the rhombohedral Sn6AuPd8 (11-20) surface [R-3] (7.8 Å film) was studied in DFT-PBEsol, where its work function equals 4.5 eV.
Within DFT (r2SCAN), the orthorhombic CuAg9 (110) surface [Pmmm] (9.3 Å film) is found to have a work function of 4.4 eV.
the orthorhombic AlNi3 (001) surface [Pmmn] (4.3 Å film) was studied in hybrid DFT (HSE06), where its work function equals 4.8 eV.
the hexagonal GaHf2C (11-20) surface [P63/mmc] (6.5 Å film) was studied in DFT-PBEsol, where its work function equals 3.3 eV.
A thin film exposing the (0001) face of Pd6La2P (about 11 Å thick (on the ordered crystal's own axes), with Ni for the outermost Pd) was studied in DFT-PBEsol, where its work function equals 3.7 eV.
A (010) film of FePd5 (about 11 Å thick, with Cu for the outermost Pd) was studied in HSE03, where its work function equals 4.1 eV.
the rhombohedral Nb2TaHfC4 (11-20) surface [R3m] (7.9 Å film) was studied in DFT-PBEsol, where its work function equals 3.8 eV.
Within DFT (LDA), the tetragonal Al2Ru3Ti (101) surface [P4/mmm] (11.4 Å film) is found to have a work function of 4.2 eV.
the hexagonal GaNi2Ca (10-10) surface [P63/mmc] (7.1 Å film) was studied in DFT (r2SCAN), where its work function equals 3.4 eV.
Bismuth on the molybdenum site (Bi_Mo) (next to 6 Se) in a sheet of Mo2NbSe4Te2 (1 in 6) was studied in DFT (LDA), where its work function equals 5.4 eV.
A (110) film of BaY2Ag3 (about 8 Å thick (on the ordered crystal's own axes), with Eu for the outermost Ba) was studied in hybrid DFT (HSE06), where its work function equals 3.0 eV.
Within DFT (r2SCAN), the tetragonal AlRuMo (110) surface [I4mm] (4.2 Å film) is found to have a work function of 4.7 eV.